{"formula": "germanium-selenium glass (24 at.% Ge and 76 at.% Se)", "xc": "a learned potential", "density [g/cm³]": 3.910, "number density [atoms/nm³]": 30.406, "mean coordination number (MCN)": 2.485}
{"formula": "GeO2 glass", "case": "Li_i defect, mean over sites, Fermi level at the valence band's top, against bcc Li", "xc": "r2SCAN", "remark": "the same calculation in HSE06 failed its lab check; a learned potential made the glass", "formation energy in charge state +1 [eV]": -5.17, "formation energy in charge state 0 [eV]": -1.26}
{"formula": "Si38.8B3.8O5.7N51.7 glass", "xc": "r2SCAN with HSE06's shift", "remark": "a learned potential made the glass", "calculated Tauc gap [eV]": 4.324, "n (λ = 633 nm)": 1.993}
{"formula": "germanium-tellurium-selenium glass (35 at.% Ge, 35 at.% Te and 30 at.% Se)", "xc": "r2SCAN+rVV10", "remark": "a learned potential made the glass; this method failed its lab check; its conductivities tend to be low", "Allen–Feldman thermal conductivity κAF at room temperature [W m⁻¹ K⁻¹]": 0.139, "thermal diffusivity coefficient at room temperature [mm²/s]": 0.110}
{"formula": "glassy calcium-zirconium-magnesium-boron (68 at.% Ca, 20 at.% Zr, 5 at.% Mg and 7 at.% B)", "xc": "r2SCAN", "remark": "a learned potential made the glass; the alloy has partly unmixed", "harmonic vibrational heat capacity per unit mass at 500 K [J/g·K]": 0.514, "harmonic vibrational heat capacity per unit mass at 600 K [J/g·K]": 0.517}
{"formula": "Si28.8Ba6.8O64.4 glass", "xc": "r2SCAN with HSE06's shift", "remark": "a learned potential made the glass", "calculated Tauc gap [eV]": 6.479, "n (λ = 633 nm)": 1.538}
{"formula": "amorphous SrTiO3", "case": "Ga on Ti's site, mean over sites", "xc": "HSE06", "remark": "this method missed its lab check; a learned potential made the glass", "Et − EV, vertical transition 0 → -1 [eV]": 2.92, "energy separation from the vertical 0 → -1 level up to the conduction band edge [eV]": 1.92}
{"formula": "amorphous As20Te60S13Se7", "xc": "r2SCAN+rVV10", "remark": "a learned potential made the glass; this method failed its lab check; its conductivities tend to be low", "600 K thermal conductivity by the Allen-Feldman (AF) method [W m⁻¹ K⁻¹]": 0.137}
{"formula": "germanium-antimony-selenium glass (50 at.% Ge, 11 at.% Sb and 39 at.% Se)", "xc": "r2SCAN+rVV10", "remark": "a learned potential made the glass", "Born effective charge averaged over Ge atoms [e]": 1.51, "Born effective charge averaged over Sb atoms [e]": 1.45, "Born effective charge averaged over Se atoms [e]": -2.32}
{"formula": "Nb18.5Zr11.8O69.7 glass", "xc": "r2SCAN+rVV10", "remark": "a learned potential made the glass", "harmonic vibrational heat capacity per unit mass at 100 K [J/g·K]": 0.191, "harmonic vibrational heat capacity per unit mass at 150 K [J/g·K]": 0.294, "harmonic vibrational heat capacity per unit mass at 200 K [J/g·K]": 0.373, "harmonic vibrational heat capacity per unit mass at 250 K [J/g·K]": 0.432, "harmonic vibrational heat capacity per unit mass at room temperature [J/g·K]": 0.476, "harmonic vibrational heat capacity per unit mass at 400 K [J/g·K]": 0.532}
{"formula": "Al19.7Lu8Hf6.8Si3.4O62 glass", "xc": "r2SCAN+rVV10", "remark": "a learned potential made the glass", "Born effective charge averaged over Al atoms [e]": 2.82, "Born effective charge averaged over Hf atoms [e]": 4.55, "Born effective charge averaged over Lu atoms [e]": 3.57, "Born effective charge averaged over O atoms [e]": -2.03, "Born effective charge averaged over Si atoms [e]": 3.31}
{"formula": "Zr12.2Al9.4Ti7.3Si5.9O65.1 glass", "xc": "r2SCAN+rVV10", "remark": "a learned potential made the glass", "optical relative permittivity ε_opt": 3.86, "static dielectric constant": 15.1}
{"formula": "amorphous Si74Mg17B9 oxynitride with 53% N", "xc": "r2SCAN with HSE06's shift", "remark": "a learned potential made the glass", "calculated Tauc gap [eV]": 4.886, "n (λ = 633 nm)": 1.802}
{"formula": "germanium-silicon-selenium glass (31 at.% Ge, 35 at.% Si and 34 at.% Se)", "xc": "r2SCAN with HSE06's shift", "remark": "a learned potential made the glass; this method failed a lab check: Tauc gap, between like materials", "calculated Tauc gap [eV]": 1.124}
{"formula": "AsS3 glass", "xc": "r2SCAN+rVV10", "remark": "a learned potential made the glass; this method failed its lab check; its conductivities tend to be low", "600 K thermal conductivity by the Allen-Feldman (AF) method [W m⁻¹ K⁻¹]": 0.156}
{"formula": "La5.8Ta4.5Bi4.1Te19.9O65.8 glass", "xc": "r2SCAN with HSE06's shift", "remark": "a learned potential made the glass", "calculated Tauc gap [eV]": 3.832, "n (λ = 633 nm)": 2.154}
{"formula": "SiN1.151 glass (2.68 g/cm3)", "xc": "r2SCAN+rVV10", "remark": "a learned potential made the glass", "harmonic vibrational heat capacity per unit mass at 500 K [J/g·K]": 0.963, "harmonic vibrational heat capacity per unit mass at 600 K [J/g·K]": 1.03}
{"formula": "SiN1.333 glass", "case": "Mn_Si defect, mean over sites", "xc": "HSE06", "remark": "this method failed its lab check in oxides; a learned potential made the glass", "effective Hubbard correlation energy U of the defect in the 0 charge state [eV]": 1.02, "effective Hubbard correlation energy U of the defect in the -1 charge state [eV]": 1.22}
{"formula": "amorphous Sb35Ag15Se50", "xc": "r2SCAN+rVV10", "remark": "a learned potential made the glass", "density [g/cm³]": 5.84}
{"formula": "Ti19.8Ge7.1Nb5.5O67.6 glass", "xc": "r2SCAN+rVV10", "remark": "a learned potential made the glass", "density [g/cm³]": 4.06}
{"formula": "Ba17.6Te21.6O60.8 glass", "xc": "r2SCAN+rVV10", "remark": "a learned potential made the glass", "Born effective charge averaged over Ba atoms [e]": 2.78, "Born effective charge averaged over O atoms [e]": -1.89, "Born effective charge averaged over Te atoms [e]": 3.04}
{"formula": "Sn21.1Al8.9Ga5.7O64.2 glass", "xc": "r2SCAN+rVV10", "remark": "a learned potential made the glass; this method failed its lab check; its conductivities tend to be low", "Allen–Feldman thermal conductivity κAF at room temperature [W m⁻¹ K⁻¹]": 0.856, "thermal diffusivity coefficient at room temperature [mm²/s]": 0.339}
{"formula": "germanium-arsenic-sulfur glass (12 at.% Ge, 7 at.% As and 81 at.% S)", "xc": "r2SCAN+rVV10", "remark": "a learned potential made the glass; its conductivities tend to be high", "minimum thermal conductivity κ_min at room temperature from the Cahill model [W m⁻¹ K⁻¹]": 0.30, "Cahill–Pohl κ_min(T → ∞) [W m⁻¹ K⁻¹]": 0.31, "longitudinal wave velocity [km s⁻¹]": 2.45, "transverse sound velocity [km s⁻¹]": 1.27}
{"formula": "amorphous Ge17Se83", "xc": "r2SCAN+rVV10", "remark": "a learned potential made the glass; this method failed its lab check; its conductivities tend to be low", "100 K thermal conductivity by the Allen-Feldman (AF) method [W m⁻¹ K⁻¹]": 0.113, "150 K thermal conductivity by the Allen-Feldman (AF) method [W m⁻¹ K⁻¹]": 0.120, "200 K thermal conductivity by the Allen-Feldman (AF) method [W m⁻¹ K⁻¹]": 0.123, "250 K thermal conductivity by the Allen-Feldman (AF) method [W m⁻¹ K⁻¹]": 0.124, "400 K thermal conductivity by the Allen-Feldman (AF) method [W m⁻¹ K⁻¹]": 0.126, "500 K thermal conductivity by the Allen-Feldman (AF) method [W m⁻¹ K⁻¹]": 0.126}
{"formula": "amorphous Hf73Lu27 oxide", "xc": "r2SCAN+rVV10", "remark": "a learned potential made the glass", "optical relative permittivity ε_opt": 4.19, "static dielectric constant": 18.1}
{"formula": "Hf17.3Si11.4Zr8.1O42.3N20.9 glass", "xc": "r2SCAN+rVV10", "remark": "a learned potential made the glass", "harmonic vibrational heat capacity per unit mass at 100 K [J/g·K]": 0.133, "harmonic vibrational heat capacity per unit mass at 150 K [J/g·K]": 0.203, "harmonic vibrational heat capacity per unit mass at 200 K [J/g·K]": 0.261, "harmonic vibrational heat capacity per unit mass at 250 K [J/g·K]": 0.306, "harmonic vibrational heat capacity per unit mass at room temperature [J/g·K]": 0.341, "harmonic vibrational heat capacity per unit mass at 400 K [J/g·K]": 0.389}
{"formula": "Sn21.2Zn7.4Ga5.2Al3.4O62.8 glass", "xc": "r2SCAN+rVV10", "remark": "a learned potential made the glass", "optical relative permittivity ε_opt": 3.98, "static dielectric constant": 13.9}
{"formula": "amorphous Nb30Cu20Ni20Ti15Zr15", "xc": "r2SCAN", "remark": "a learned potential made the glass", "harmonic vibrational heat capacity per unit mass at 500 K [J/g·K]": 0.334, "harmonic vibrational heat capacity per unit mass at 600 K [J/g·K]": 0.336}
{"formula": "amorphous Ge25S48Te27", "xc": "r2SCAN+rVV10", "remark": "a learned potential made the glass", "density [g/cm³]": 3.65}
{"formula": "amorphous Si87P13 oxide", "xc": "r2SCAN+rVV10", "remark": "a learned potential made the glass; the cells have voids; this method failed its lab check; its conductivities tend to be low", "600 K thermal conductivity by the Allen-Feldman (AF) method [W m⁻¹ K⁻¹]": 1.04}
{"formula": "amorphous Si95Al5 oxynitride with 37% N", "xc": "HSE06", "remark": "a learned potential made the glass", "calculated electronic band gap taking tail states into account [eV]": 4.747}
{"formula": "Si23.6La4.4Zr3.4P2.4O66.3 glass", "xc": "r2SCAN+rVV10", "remark": "a learned potential made the glass", "density [g/cm³]": 3.143, "Young's modulus E [GPa]": 60.445, "mean cation coordination number": 4.482, "average bond length d_avg [Å]": 1.841, "ΔEf [eV atom⁻¹]": -3.090}